Calculated properties

With HSE06+D3(BJ), we obtain for TiReSSe₃ (No. 156) a mean atomic volume of 19 Å^3/atom.

With PET-MAD-S 1.6 (machine-learned potential), we obtain for AlB₃P₂As₂ (No. 35) a mean atomic volume of 15 Å^3/atom.

Calculations on Ag₃TiF₇ (No. 160) (-2% uniaxial strain along [11-20]) with rev-vdW-DF2 yield a calculated bandgap energy of 1.4 eV.

With HSE06, we obtain for CaLaAgGa (No. 216) an elastic constant C44 of 32.79 GPa, a νH of 0.285, a speed of sound (longitudinal, polycrystalline) of 3.783 km s⁻¹, an aggregate shear-wave velocity VS of 2.074 km s⁻¹ and a θD^el of 230.7 K.

With BLYP+D3(BJ), we obtain for Mg₂Hg₂ZnS₅ (No. 8) a formation enthalpy of -1.2 eV atom⁻¹.

Calculations on ZrTa₃Si₂ (No. 42) with r2SCAN+SOC yield a mean atomic volume of 17 Å^3/atom.

With PBEsol, we obtain for InGaSb (P63/mmc) a mean atomic volume of 24 Å^3/atom.

Calculations on Mo₃In (No. 223) with LDA yield a formation enthalpy of 0.1 eV atom⁻¹.